Computed values

Crystal	Theory	Remark	Result
stepped Ni(100) surface with a single Pd adatom at a close-packed step	transition-state theory on r2SCAN+rVV10 with RPBE's prefactor	this method missed its lab check on barriers	Γ_hop per path on the terrace at 25 °C 0.51 s⁻¹; Γ_hop per path on the terrace at 100 °C 180 s⁻¹; Γ_hop per path on the terrace at 250 °C 150000 s⁻¹; Γ_hop per path on the terrace at 400 °C 6.3e+06 s⁻¹
a single Pd adatom at an A step (with a square microfacet) of Ru(0001)	transition-state theory on PBEsol	the same calculation in r2SCAN+rVV10 missed its lab check on barriers	Γ_hop per path on the terrace at 25 °C 1e+09 s⁻¹; Γ_hop per path on the terrace at 100 °C 4.8e+09 s⁻¹; Γ_hop per path on the terrace at 250 °C 2.7e+10 s⁻¹; Γ_hop per path on the terrace at 400 °C 7.1e+10 s⁻¹
a single Cr adatom at a close-packed step of Ir(100)	transition-state theory on RPBE with r2SCAN+rVV10's prefactor	the same calculation in r2SCAN+rVV10 missed its lab check on barriers	Γ_hop per path on the terrace at 25 °C 1.4 s⁻¹; Γ_hop per path on the terrace at 100 °C 460 s⁻¹; Γ_hop per path on the terrace at 250 °C 330000 s⁻¹; Γ_hop per path on the terrace at 400 °C 1.3e+07 s⁻¹
a single Co adatom at a B step (with a triangular microfacet) of Au(111)	transition-state theory on RPBE with r2SCAN+rVV10's prefactor	the same calculation in r2SCAN+rVV10 missed its lab check on barriers	Γ_hop per path on the terrace at 25 °C 3.2e+10 s⁻¹; Γ_hop per path on the terrace at 100 °C 7e+10 s⁻¹
stepped Ag(100) surface with a single Ti adatom at a close-packed step	transition-state theory on RPBE with r2SCAN+rVV10's prefactor	the same calculation in r2SCAN+rVV10 missed its lab check on barriers; the adatom is metastable, as it's lower once it enters or rearranges the surface	Γ_hop per path on the terrace at 25 °C 3000 s⁻¹; Γ_hop per path on the terrace at 100 °C 210000 s⁻¹; Γ_hop per path on the terrace at 250 °C 2.6e+07 s⁻¹; Γ_hop per path on the terrace at 400 °C 3.8e+08 s⁻¹
lone aluminum adatom at a B step on Al(111) whose edge has tungsten in every second site	transition-state theory on r2SCAN+rVV10	this method missed its lab check on barriers; the added element's arrangement is assumed; only a scale, as the barrier is under 3 kT	Γ_hop per path on the terrace at 25 °C 1.7e+12 s⁻¹; Γ_hop per path on the terrace at 100 °C 1.8e+12 s⁻¹; Γ_hop per path on the terrace at 250 °C 1.9e+12 s⁻¹; Γ_hop per path on the terrace at 400 °C 2e+12 s⁻¹
single Ag adatom at a type-A step edge (square microfacet) of Zr(0001)	transition-state theory on PBEsol	the same calculation in r2SCAN+rVV10 missed its lab check on barriers	Γ_hop per path on the terrace at 25 °C 4.6e+10 s⁻¹
stepped W(110) surface with a single Zr adatom at a close-packed step	transition-state theory on PBEsol with r2SCAN+rVV10's prefactor	the same calculation in r2SCAN+rVV10 missed its lab check on barriers	Γ_hop per path on the terrace at 25 °C 27000 s⁻¹; Γ_hop per path on the terrace at 100 °C 1e+06 s⁻¹; Γ_hop per path on the terrace at 250 °C 6.4e+07 s⁻¹; Γ_hop per path on the terrace at 400 °C 6.4e+08 s⁻¹